Q: What does ωB97X-D3(BJ) give for gaseous SiF2(NCO)⁺ (singlet, cation of: difluoro(isocyanato)silicon)?
A: The center-to-ligand Si-F separation is 1.533 Å, the Si-N internuclear distance is 1.583 Å, the F–Si–F valence angle is 115 deg and the F-Si-N bond angle is 123 deg.

Task: estimate the B3LYP-D4/C-PCM result for the intermediate in the aqueous cleavage of the Si-F bond of Si(OH)3-F by NH3 (3 further explicit waters, etchant at 1 mol/L, associative path; at this point: adduct).
Answer: Si–F distance to the leaving group 1.711 Å, silicon–nitrogen distance in the new bond 1.934 Å and angle subtended at the central atom by the added group and the leaving group 180 deg